First-principles data

Task: estimate the r²SCAN result for a (001)-oriented surface of orthorhombic Pd1 Th1 in Pnma (11.6-Å-thick slab).
Answer: surface energy γ 1.45 J m⁻²

Q: What does PBE+D3 give for a two-dimensional (2D) nanosheet of monoclinic indium monoselenide (2L)?
A: The ionization potential (IP) is 5.39 eV.

Q: What does PBE give for tetragonal C3 Si1 in P-4m2 (remark: doubtful: it includes the strain energy of another functional's geometry)?
A: The ΔH_mix from the Fd-3m end members C and Si is 435.5 meV/atom.

Task: estimate the r²SCAN result for In2Al4NP5 in P1.
Answer: a-axis lattice constant 3.827 Å, lattice parameter b 6.660 Å and cell length c 10.22 Å